Calculated properties

crystal  functional  remark  energy change on adsorbing an isolated atom on the surface (negative if bound) [eV]
single Ir atom adsorbed on the Cu(110) surface at a biaxial tensile strain of 3%  r²SCAN+rVV10  this method missed its lab check on metal adatoms; the adatom is metastable, as it's lower once it enters or rearranges the surface  -5.571
a single Cu adatom on two layers of pseudomorphic Cu on Ru(0001)  r²SCAN+rVV10  this method missed its lab check on metal adatoms; the added element's arrangement is assumed  -3.109